At the r²SCAN level, tetragonal LaAu2Ga2 (space group No. 139) shows a Bader partial charge averaged over La sites of 1.64 e, a Bader partial charge averaged over Au sites of -0.94 e and a Bader partial charge averaged over Ga sites of 0.12 e.
At the r²SCAN level, trigonal La2Mg12In7 (space group No. 147) shows a Bader partial charge averaged over La sites of 1.39 e, a Bader partial charge averaged over Mg sites of 1.38 e and a Bader partial charge averaged over In sites of -2.76 e.
At the r²SCAN level, ScHf (space group R-3m) shows a Bader partial charge averaged over Sc sites of 0.72 e and a Bader partial charge averaged over Hf sites of -0.53 e.
At the r2SCAN+rVV10 level, monoclinic BaIn2P2 (space group No. 10) shows a Bader partial charge averaged over Ba sites of 1.35 e, a Bader partial charge averaged over In sites of 0.60 e and a Bader partial charge averaged over P sites of -1.28 e.
At the r2SCAN+U level, monoclinic NaV3O7 (space group No. 5) shows a Bader partial charge averaged over Na sites of 0.90 e, a Bader partial charge averaged over V sites of 2.22 e and a Bader partial charge averaged over O sites of -1.08 e.
At the r²SCAN level, trigonal Ta3NbIn2C2 (space group No. 156) shows a Bader partial charge averaged over Ta sites of 1.27 e, a Bader partial charge averaged over Nb sites of 1.19 e, a Bader partial charge averaged over In sites of -0.50 e and a Bader partial charge averaged over C sites of -2.00 e.
At the r²SCAN level, hexagonal V2AlB6 (space group No. 191) shows a Bader partial charge averaged over V sites of 1.30 e, a Bader partial charge averaged over Al sites of 2.45 e and a Bader partial charge averaged over B sites of -0.84 e.
At the r2SCAN+U+rVV10 level, monoclinic Na2CuPdBr6 (space group No. 14) shows a Bader partial charge averaged over Na sites of 0.88 e, a Bader partial charge averaged over Cu sites of 0.65 e, a Bader partial charge averaged over Pd sites of 0.63 e and a Bader partial charge averaged over Br sites of -0.51 e.
At the r2SCAN+rVV10 level, tetragonal CsRbIn2Cl8 (space group No. 82) shows a Bader partial charge averaged over Cs sites of 0.88 e, a Bader partial charge averaged over Rb sites of 0.88 e, a Bader partial charge averaged over In sites of 1.70 e and a Bader partial charge averaged over Cl sites of -0.65 e.
According to r2SCAN+rVV10, rhombohedral NaSc3Cl8 (space group No. 166) has a Bader partial charge averaged over Na sites of 0.86 e, a Bader partial charge averaged over Sc sites of 1.77 e and a Bader partial charge averaged over Cl sites of -0.77 e.
At the r2SCAN+rVV10 level, monoclinic Pb5SnCl12 (space group No. 12) shows a Bader partial charge averaged over Pb sites of 1.35 e, a Bader partial charge averaged over Sn sites of 1.36 e and a Bader partial charge averaged over Cl sites of -0.67 e.
According to r²SCAN, cubic WFe4Al (space group No. 216) has a Bader partial charge averaged over W sites of -0.12 e, a Bader partial charge averaged over Fe sites of -0.30 e and a Bader partial charge averaged over Al sites of 1.33 e.
According to r²SCAN, KSbF6 (space group P42/mcm) has a Bader partial charge averaged over K sites of 0.94 e, a Bader partial charge averaged over Sb sites of 3.41 e and a Bader partial charge averaged over F sites of -0.73 e.
According to r²SCAN, orthorhombic Ba2PtAu3 (space group No. 25) has a Bader partial charge averaged over Ba sites of 1.38 e, a Bader partial charge averaged over Pt sites of -0.86 e and a Bader partial charge averaged over Au sites of -0.63 e.
At the r2SCAN+U level, monoclinic CuMn5(PO4)4 (space group No. 4) shows a Bader partial charge averaged over Cu sites of 1.26 e, a Bader partial charge averaged over Mn sites of 1.60 e, a Bader partial charge averaged over P sites of 3.87 e and a Bader partial charge averaged over O sites of -1.55 e.
At the r²SCAN level, monoclinic Li3Cu4SnO8 (space group No. 12) shows a Bader partial charge averaged over Li sites of 0.91 e, a Bader partial charge averaged over Cu sites of 1.16 e, a Bader partial charge averaged over Sn sites of 2.51 e and a Bader partial charge averaged over O sites of -1.24 e.
According to r2SCAN+rVV10, tetragonal InBi (indium bismuthide) (space group No. 129) has a Bader partial charge averaged over In sites of 0.25 e and a Bader partial charge averaged over Bi sites of -0.25 e.
According to r²SCAN, monazite-type calcium sulfate has a Bader partial charge averaged over Ca sites of 1.70 e, a Bader partial charge averaged over S sites of 4.09 e and a Bader partial charge averaged over O sites of -1.45 e.
At the r²SCAN level, cubic GdMg2 (space group No. 227) shows a Bader partial charge averaged over Gd sites of 0.72 e and a Bader partial charge averaged over Mg sites of -0.36 e.
At the r²SCAN level, monoclinic ZrNbNiSi2 (space group No. 12) shows a Bader partial charge averaged over Zr sites of 1.42 e, a Bader partial charge averaged over Nb sites of 0.96 e, a Bader partial charge averaged over Ni sites of -0.78 e and a Bader partial charge averaged over Si sites of -0.80 e.
According to r²SCAN, CaHf2WO8 (space group Cmmm) has a Bader partial charge averaged over Ca sites of 1.61 e, a Bader partial charge averaged over Hf sites of 2.73 e, a Bader partial charge averaged over W sites of 3.20 e and a Bader partial charge averaged over O sites of -1.28 e.
According to r²SCAN, monoclinic La2Co2Ga2C (space group No. 12) has a Bader partial charge averaged over La sites of 1.51 e, a Bader partial charge averaged over Co sites of -0.31 e, a Bader partial charge averaged over Ga sites of -0.56 e and a Bader partial charge averaged over C sites of -1.28 e.
According to r²SCAN, Ho11In6Si4 (space group I4/mmm) has a Bader partial charge averaged over Ho sites of 1.43 e, a Bader partial charge averaged over In sites of -1.24 e and a Bader partial charge averaged over Si sites of -2.08 e.
At the r2SCAN+rVV10 level, monoclinic RbFeS2 (space group No. 15) shows a Bader partial charge averaged over Rb sites of 0.84 e, a Bader partial charge averaged over Fe sites of 1.10 e and a Bader partial charge averaged over S sites of -0.97 e.